FePO4 in Cmcm by derived from displacements and Berry phases for the dielectric response (r2SCAN+U) → lowest polar vibration 167 cm⁻¹
Mg4ZnSe5 in R3m, temperature: 300, mass of: Mg, mass: 65.4 by Boltzmann equation in r2SCAN, with Mg's mass set to 65.4 → share of the lattice thermal conductivity that is tunnelling between modes at 300 K by the Boltzmann equation in r2SCAN, with one element's mass changed 1.48 %, share of the heat-carrying phonons' scattering that is by four-phonon collisions at 300 K by the Boltzmann equation in r2SCAN, with one element's mass changed 13.5 %, free path beyond which half of the heat is carried at 300 K by the Boltzmann equation in r2SCAN, with one element's mass changed 62.4 nm, lattice thermal conductivity along a at 300 K by the Boltzmann equation in r2SCAN, with one element's mass changed 12.96 W/(m K), lattice thermal conductivity along b at 300 K by the Boltzmann equation in r2SCAN, with one element's mass changed 12.96 W/(m K), lattice thermal conductivity along c at 300 K by the Boltzmann equation in r2SCAN, with one element's mass changed 10.34 W/(m K)
Na3BeAlSi2O8 in P21212 by r²SCAN → bulk modulus 80 GPa
MgV2O5 (110) in Cmcm by r2SCAN+rVV10 → surface energy 1.10 J/m2
BaAl2Te4 in P4/nbm by ensemble Monte Carlo (on r2SCAN's valleys corrected by HSE06) → mean velocity of electrons over their first 50 nm at 100 kV/cm 1.26 10⁷ cm/s, drift velocity of electrons at 100 kV/cm 0.88 10⁷ cm/s
La2GaAs in Cmcm by r²SCAN → resistivity at 300 K of a square wire 8 nm wide in r2SCAN, with any correction for spin-orbit coupling 75.4 μΩ cm, Drude lifetime of the electrons at 300 K in r2SCAN, with any correction for spin-orbit coupling 12.2 fs, phonon-limited resistivity at 77 K by Ziman's formula in r2SCAN, with any correction for spin-orbit coupling 17.29 μΩ cm, plasma energy in r2SCAN, with any correction for spin-orbit coupling 2.13 eV, rise of the phonon-limited resistivity with temperature at 300 K in r2SCAN, with any correction for spin-orbit coupling 0.348 % per K, ratio of the highest to the lowest resistivity by direction 16.29
TlEr3Te2 in C2/m, temperature: 300 by r2SCAN+rVV10 (remark: without scattering by electrons; metallic, and in good metals electrons carry most of the heat; the lattice part leaves out scattering by electrons, so may be too high) → lattice thermal conductivity in its best direction at 300 K by the Boltzmann equation in r2SCAN 8.61 W/(m K), mean lattice thermal conductivity with one isotope of each element at 300 K by the Boltzmann equation in r2SCAN 6.99 W/(m K), lattice thermal conductivity along a at 300 K by the Boltzmann equation in r2SCAN 7.90 W/(m K), lattice thermal conductivity along b at 300 K by the Boltzmann equation in r2SCAN 5.77 W/(m K), lattice thermal conductivity along c at 300 K by the Boltzmann equation in r2SCAN 7.78 W/(m K)
Cs2Fe2ZrMo6O24 in P-1 by HSE06, on the structure from r2SCAN+U → electronic permittivity 3.35
Rb2Mn3O4 in C2/c by r²SCAN → formation energy -1.75 eV/atom
ThRu2P2 in Pnma by HSE06 → calculated least direct gap 0.67 eV
LaCoNiAs2 in P4/nmm by r²SCAN → density 8.05 g/cm³, energy above competing phases 39 meV/atom, cohesive energy 4.64 eV/atom, states at Fermi level 0.50 per eV per atom
La3Sc5O12 in Ia-3d by HSE06 → calculated least direct gap 5.22 eV
NaIn2Ga in P4/mmm by PBEsol → formation energy -0.05 eV/atom
CsRbSnS3 in C2/m by r2SCAN+rVV10 → formation energy -1.14 eV/atom
CdZn2Te3 in Cc by Boltzmann equation in the hybrid HSE06 → share of the lattice thermal conductivity that is tunnelling between modes at 300 K by the Boltzmann equation in HSE06 1.78 %, ratio of the best direction's lattice thermal conductivity to the worst's at 300 K by the Boltzmann equation in HSE06 1.14, lattice thermal conductivity in its worst direction at 300 K by the Boltzmann equation in HSE06 5.98 W/(m K), mean width of the phonons, as a share of their frequency, at 300 K by the Boltzmann equation in HSE06 1.12 %, mean lattice thermal conductivity at 300 K by the Boltzmann equation in HSE06 6.39 W/(m K), mean lattice thermal conductivity in HSE06 at 300 K in grains of 20 nm 1.44 W/(m K)
DyICl2 in Cmcm, window: 120 400 by HSE06+D3 → strongest Raman line between 120 and 400 cm⁻¹ in HSE06 144 cm⁻¹, scattering efficiency of the strongest Raman line between 120 and 400 cm⁻¹ in HSE06 299.0 10⁻⁹ per cm and steradian, scattering efficiency of all the Raman lines between 120 and 400 cm⁻¹, longitudinal ones aside, in HSE06 415.0 10⁻⁹ per cm and steradian, share of the strongest Raman line between 120 and 400 cm⁻¹ in the spectrum's area, in HSE06 59 %, highest vibration at Γ, without the longitudinal shift, in HSE06 277 cm⁻¹